DFT results

* flake-C13 adsorbed on Ru(0001), flake-C13: three fused rings of six bare carbon atoms, around one that they share: optB88-vdW//rev-vdW-DF2 (remark: the same calculation in rev-vdW-DF2 missed its lab check) formation energy (reference species: CH4(g), H2(g)) 20.16 eV
* wurtzite ZnO (P63mc), interstitial N, charge +1, spin 1, about Cs symmetry, nucleus: Zn with 3 O at 1.92 to 1.93 Å and 1 N at 2.07 Å, 2.07 Å from the atom with the most spin, mean of 2 alike: r2SCAN on HSE06 geometries ⁶⁷Zn electric quadrupole coupling e²qQ/h 36.7 MHz, Voronoi spin population of the atom 0.054 electrons
* Sr_Hf at the 180° domain wall on (010) in polar orthorhombic Hf0.5Zr0.5O2 (space group Pca2_1), wall preserving the tetragonal pattern and polar-layer registry, alternating cation layers stacked along c, defect of charge -2 at (0, 0, 0) in the nonpolar parent cell, one per 53 Å² of wall: PBEsol on r2SCAN+rVV10 geometries (remark: not checked against measurements; the wall slides freely from some places; the wall is held partway through a step, so it depends on the defects' spacing; uncorrected for its images' field, which can attract the wall) energy of attraction between the defect and the domain wall (negative if they repel) 0.223 eV
* TiN(111), with a full layer of NH in the places of the next N versus amorphous HfO2 with 6.7 OH per nm², initial uptake of tetrakis(dimethylamido)hafnium after the inhibitor (dimethylamino)trimethylsilane (100 Pa; a full layer wherever it stays), precursor partial pressure 10 Pa: transition-state theory on rev-vdW-DF2//r2SCAN+rVV10 (no better than guessing on published processes) (remark: this method missed its lab check on sticking probabilities; first steps on ideal surfaces, not a film's selectivity; one patch of a glass that a learned potential made; the limits are for a further step that takes 1 s or no time; this approach missed its lab check on selectivity; uptake on HfO2 is rough) lower limit of log10 of the uptake rate on NH-covered TiN over that on HfO2 (150 °C) -3.1, lower limit of log10 of the uptake rate on NH-covered TiN over that on HfO2 (250 °C) -2.0, upper limit of log10 of the uptake rate on NH-covered TiN over that on HfO2 (150 °C) 9.9, upper limit of log10 of the uptake rate on NH-covered TiN over that on HfO2 (250 °C) 8.3
* CF3O + CF3 dissociation channel of the isolated CF3OCF3 molecule, parent molecule: bis(trifluoromethyl) ether: B2GP-PLYP-D3(BJ)//ωB97X-D3(BJ) (remark: not checked against measurements) bond dissociation energy (BDE) at 0 K 4.43 eV
* the gas-phase dissociative ionization e⁻ + LiMe → Li⁺ + CH3 + 2 e⁻: CCSD(T)//ωB97X-D3(BJ) (remark: not checked against measurements) thermochemical onset at 0 K 7.41 eV
* AlN, carbon-on-aluminum substitution (CAl), q = 0, 1 unpaired e⁻, off-site C, n_def = 1 × 10²⁰ cm⁻³, isotropic average: PBEsol (partly with r2SCAN force constants) + T-matrix and Boltzmann transport (remark: the same calculation in r2SCAN missed its lab check; leaves out scattering by the defect's spin or reorientation) κ_lat at 300 K with boundary scattering (L = 20 nm) 27.5 W/m·K, κ_lat at 300 K with boundary scattering (L = 100 nm) 58.4 W/m·K, κ_lat at 300 K with boundary scattering (L = 1000 nm) 109 W/m·K
* polar o-HfO2 with 6.25% of the cations replaced by Al, placed by filling adjacent cation planes normal to its b axis in turn, and 1.56% of the O sites vacant for compensation, no applied stress, Hf30Al2O63 supercell, polarity inversion in 32 f.u. via the lowest-energy unconstrained route found: r2SCAN+rVV10 (remark: not checked against measurements) energy barrier for polarization reversal 22.0 meV per formula unit